- BeHg5Se4Te2 [P3m1]: DFT-r2SCAN E_form -0.22 eV atom⁻¹
- Rh5Ni [P-6m2]: DFT-r2SCAN E_form 0.06 eV atom⁻¹
- Mg2CdZnO4 [P4mm]: DFT-r2SCAN E_form -2.13 eV atom⁻¹
- RuPtW [P4/nmm]: GAM E_form 0.02 eV atom⁻¹
- Ag5Ge [C2/m]: r2SCAN+SOC E_form 0.09 eV atom⁻¹
- PbCdLa2O4Br2 [Amm2]: DFT-PBEsol E_form -2.21 eV atom⁻¹
- W2S3O3 [C2/m]: DFT-HSE06 (remark: doubtful: it relaxed to a cell whose proportions differ from the given one's by over 8%) E_form -1.04 eV atom⁻¹
- Ti3S4Te2 [P3m1]: DFT (LDA) (remark: doubtful: it includes the strain energy of another functional's geometry) E_form -1.22 eV atom⁻¹
- AgNiNb [P63/mmc]: DFT-HSE06 E_form 0.20 eV atom⁻¹
- Ir2TaZr [Pm]: DFT-HSE06 E_form -0.88 eV atom⁻¹
- La6TeS12 [R-3]: DFT-r2SCAN E_form -1.93 eV atom⁻¹
- MgTiAuPt [F-43m]: MACE-MPA-0 (machine-learned potential) E_form -0.66 eV atom⁻¹
- BeMgGe2As4 [I-4]: DFT-HSE06 (remark: doubtful: it includes the strain energy of another functional's geometry) E_form -0.26 eV atom⁻¹
- AlHg2AgSe3S [Cm]: DFT-HSE06 E_form -0.54 eV atom⁻¹
- In2Au4YLa5 [I4mm]: PET-OMat-S (machine-learned potential) E_form -0.71 eV atom⁻¹
- Nb2Mo [Cmcm]: DFT-HSE06 E_form -0.11 eV atom⁻¹